crystal; space group; case; method; result
orthorhombic AgTi; Imma; -; PBEsol+DMFT; "largest local d moment surviving at long times in the paramagnet 0.608 μ_B; maximum equal-time d-shell moment 1.780 μ_B; quasiparticle mass enhancement 1/Z 1.462"
tetragonal Al₅CoIr₄; P4/mmm; +1.2% biaxial strain in the (001) plane; PBEsol+DMFT; "largest local d moment surviving at long times in the paramagnet 0.291 μ_B; maximum equal-time d-shell moment 1.356 μ_B; quasiparticle mass enhancement 1/Z 1.370"
hexagonal GaZnV; P6₃/mmc; at 3 GPa; PBEsol+DMFT; "largest local d moment surviving at long times in the paramagnet 1.257 μ_B; maximum equal-time d-shell moment 2.287 μ_B; quasiparticle mass enhancement 1/Z 2.454"
orthorhombic PdSrS₂O; Cmcm; on the lattice of SrNiS2O; PBEsol+DMFT; "largest local d moment surviving at long times in the paramagnet 0.121 μ_B; maximum equal-time d-shell moment 0.951 μ_B; quasiparticle mass enhancement 1/Z 1.093"
monoclinic MoScCa₂O₆; C2/m; -; PBEsol+DMFT; "largest local d moment surviving at long times in the paramagnet 0.705 μ_B; maximum equal-time d-shell moment 1.635 μ_B; quasiparticle mass enhancement 1/Z 1.860"
GeMn2F6; P-31m; -; PBEsol+DMFT; "largest local d moment surviving at long times in the paramagnet 4.916 μ_B; maximum equal-time d-shell moment 4.924 μ_B"
tetragonal Pt₆MnCr; P4/mmm; -; PBEsol+DMFT; "largest local d moment surviving at long times in the paramagnet 3.977 μ_B; maximum equal-time d-shell moment 4.080 μ_B"
triclinic C₁₂H₁₂Cl₄N₂Ni; P1̄; on the lattice of C12H12Cl4N2Pd; PBEsol+DMFT; "largest local d moment surviving at long times in the paramagnet 1.522 μ_B; maximum equal-time d-shell moment 1.615 μ_B"